Calculated properties

Formula	System	Theory	Ionization potential [eV]
NiCl2	2D form	DFT (r2SCAN)	7.33